Simulation summary

Ru-Ni compound Ru5Ni3 in No. 156
functional: PBEsol
bulk modulus B0: 290 GPa

Mo-Al compound Mo5Al3 in No. 140, (001) face, 11.1 Å film
functional: optB88-vdW
remark: doubtful: it includes the strain energy of another functional's geometry
surface formation energy: 2.4 J m⁻²

yttrium iron germanide (YFe2Ge2) in No. 139, As replacing Ge (As_Ge), 25% As
functional: MS-PBEl
N(E) within ~0.4 eV of EF: 0.602 states/eV per atom
spin polarization around the Fermi energy: -31.57 %
net magnetic moment of the simulation cell (spin only): 1.862 μ_B
largest atomic spin magnetic moment: 0.498 μ_B

Sr-Ca-Zn compound SrCa2Zn9 in No. 12, Mg replacing Zn (Mg_Zn) (site 3 of 3), 1 in 27
functional: BLYP
remark: doubtful: it includes the strain energy of another functional's geometry
energy of substitution: 0.3 eV

BrHK2O in No. 11, (100) face, 12.6 Å film
functional: HSE06
surface formation energy: 0.2 J m⁻²

PoY in No. 225, (10-10) face, 7.6 Å film
functional: r2SCAN+D3(BJ)-ATM+SOC
N(E) within ~0.2 eV of EF: 0.639 states/eV per atom

Y-Ni-Bi compound Y4Ni3Bi8 in No. 115, neutral Ni vacancy (V_Ni) (site 3 of 3), 30-atom cell
functional: r²SCAN
N(E) within ~0.4 eV of EF: 0.554 states/eV per atom

Zr-Co-Sn compound Zr2Co2Sn in No. 127
functional: SOGGA
N(E) within ~0.2 eV of EF: 0.805 states/eV per atom

strontium calcium tin oxide (Sr3CaSn2O8) in No. 38
functional: PBEsol
volume: 15 Å^3/atom

Mg2SSe4Zn3 in No. 160, Bi replacing Mg (Bi_Mg) (site 2 of 2), 1 in 8
functional: PBEsol
energy of substitution: 3.7 eV

Al5P2Sb3 in No. 160, neutral Sb vacancy (V_Sb) (site 1 of 3), 70-atom cell, from the pure elements
functional: r2SCAN+D3(BJ)-ATM
remark: doubtful
formation enthalpy: 3.3 eV

Fe3Sn in P63/mmc, Ni substituting for Fe, 1 in 18
functional: r²SCAN
N(E) within ~0.4 eV of EF: 0.523 states/eV per atom
spin polarization around the Fermi energy: -27.44 %
net magnetic moment of the simulation cell (spin only): 43.35 μ_B
largest atomic spin magnetic moment: 2.662 μ_B